DFT results

DFT-PBEsol predicts that rhombohedral Co3GePdSi3 (R3, No. 146) has a calculated bandgap energy of 0.00 eV.
MN15-L predicts that cubic AlFe2Hf (Fm-3m, No. 225) (ε_[110] = +2%, uniaxial) has a calculated bandgap energy of 0.00 eV.
optB88-vdW gives triclinic C18H12N4 (P-1, No. 2) a calculated bandgap energy of 1.50 eV.
DFT-HSE06 gives orthorhombic AsCd2Cs4Mg2Sb3 (Fmm2, No. 42) (pressure: 1.5 GPa) a calculated bandgap energy of 0.87 eV.
DFT-HSE06 gives trigonal Au2Ca3Cd2Sb4 (P-3m1, No. 164) a calculated bandgap energy of 0.00 eV.
DFT (LDA) predicts that trigonal Al2Co2Cu3Nb (P3m1, No. 156) has a calculated bandgap energy of 0.00 eV.
BEEF-vdW predicts that tetragonal AlGeO6Ta (P4_2nm, No. 102) (+3% axial strain along [001] at fixed cross-section) has a calculated bandgap energy of 2.04 eV.
DFT-HSE06 predicts that rhombohedral CuInO6Si2 (R3, No. 146) has a calculated bandgap energy of 2.12 eV.
HSEsol gives orthorhombic CN3Nb4Ru4 (Pmm2, No. 25) a calculated bandgap energy of 0.00 eV.
GW (G0W0 from r²SCAN) predicts that monoclinic Mg2Se5TeZn4 (Cm, No. 8) ((100) plane strained biaxially by +2%) has a calculated bandgap energy of 2.42 eV.
r²SCAN+D3(BJ) predicts that C2H8FN4O4P (Cc) (at 4.5 GPa) has a calculated bandgap energy of 5.41 eV.
HISS gives Cu3AuSn6 (R-3m) (-3% uniaxial strain along [0001]) a calculated bandgap energy of 0.00 eV.
PBEsol+SOC gives rhombohedral NiO3Zr (R-3, No. 148) a calculated bandgap energy of 1.03 eV.
DFT-r2SCAN gives Ga4AlSb5 (Cm) (+1.6% biaxial strain in the (11-20) plane) a calculated bandgap energy of 0.26 eV. Experiment gives Al0.2Ga0.8Sb (alloy, F-43m) a band gap of 0.94 eV (300 K, cast ingot, p-type 8.6e17 to 2.8e18 cm-3, optical).
DFT-HSE06 gives monoclinic PdSeTl (C2/m, No. 12) a calculated bandgap energy of 0.00 eV.
HISS gives TiCu2Al (P4/mmm) a calculated bandgap energy of 0.00 eV.